Computed values

Formula & Theory & Remark & Result \\
\hline
a-InGaZnO (In:Ga:Zn = 3:1:1) with one O atom replaced by Cl & DD-PBE0 & a learned potential made the glass; not checked against measurements & standard deviation σ of the site-resolved reaction energies for filling oxygen vacancies of charge 0 from ½Cl2 to give defects of charge +1 with the Fermi level at the bottom of the conduction band 0.63 eV; standard deviation σ of the site-resolved reaction energies for filling oxygen vacancies of charge +2 from ½Cl2 to give defects of charge +1 with the Fermi level at the bottom of the conduction band 0.57 eV \\
O-site N dopant in a-InGaZnO4 (3 K/ps quench) & DD-PBE0 & a learned potential made the glass; not checked against measurements, and a related check on crystals missed & standard deviation σ of the site-resolved reaction energies for filling oxygen vacancies of charge 0 from ½N2 to give defects of charge -1 with the Fermi level at the bottom of the conduction band 0.51 eV; standard deviation σ of the site-resolved reaction energies for filling oxygen vacancies of charge +2 from ½N2 to give defects of charge -1 with the Fermi level at the bottom of the conduction band 1.10 eV \\
F on O's site in amorphous In-Ga-Zn oxide (In:Ga:Zn = 5:1:6) & HSE & a learned potential made the glass; not checked against measurements & standard deviation σ of the site-resolved reaction energies for filling oxygen vacancies of charge 0 from ½F2 to give defects of charge +1 with the Fermi level at the bottom of the conduction band 0.49 eV \\
a-InGaZnO (In:Ga:Zn = 10:1:1) with one O atom replaced by F & HSE & a learned potential made the glass; not checked against measurements; the sites that gave a value needn't be typical & standard deviation σ of the site-resolved reaction energies for filling oxygen vacancies of charge 0 from ½F2 to give defects of charge +1 with the Fermi level at the bottom of the conduction band 0.48 eV \\